First-principles data

| compound | symmetry | case | method | remark | result |
|---|---|---|---|---|---|
| S4Te2Zr3 | P-3m1 | biaxially strained by +1% in the (0001) plane | r2SCAN+rVV10 | - | lowest optical phonon at the zone centre (negative if imaginary) 19.32 cm⁻¹ |
| As4Be2SiSn | I-4 | biaxially strained by -0.8% in the (110) plane | GW (G0W0@r2SCAN) | - | theoretical smallest direct gap 1.533 eV |
| BTe | R-3m | - | SG4 | doubtful: it includes the strain energy of another functional's geometry | formation energy 0.20 eV per atom |
| NbTaV4 | F-43m | - | DFT (PBEsol) | - | shear modulus (Hill average) 32.43 GPa; Young's modulus (Hill average) 92.43 GPa; elastic constant C11 253.2 GPa; elastic constant C12 182.1 GPa; elastic constant C44 30.50 GPa; Drude plasma energy (mean over directions) 3.379 eV |
| S2Se4Sn2V | P3m1 | lattice fixed to that of TaSn2S2Se4 | rVV10 | - | mean distance to the nearest neighbour 2.637 Å; mean distance from the V site to its 6 nearest neighbours 2.543 Å |
| Sc3RhIn2 | P4/mmm | - | DFT (PBEsol) | - | density of states within about 0.2 eV of the Fermi level 0.649 states/eV per atom |
| Ag2BaSe2 | I4/mmm | - | HSE06 hybrid DFT | - | formation energy -1.02 eV per atom |
| ilmenite-type GeO3Zn | - | - | rigid-ion Morse (force field) | - | highest zone-centre vibration of the computed cell 866.4 cm⁻¹ |
| Cl6HgNa2Pb | R3 | uniaxial strain ε = -0.75% along [1-100] | r2SCAN meta-GGA | - | static dielectric constant 12.3 |
| GeSiSn | Cm | - | r2SCAN meta-GGA | - | density 4.765 g/cm³; mean distance to the nearest neighbour 2.475 Å; mean distance from Ge to its 4 nearest neighbours 2.570 Å; mean distance from Sn to its 4 nearest neighbours 2.621 Å |
| BaGe2O6Pb | Fm-3m | - | WC | - | theoretical band gap 0.00 eV |
| As2Cu6O6SSe | R3 | - | r2SCAN meta-GGA | - | volume 17.6 Å³ per atom |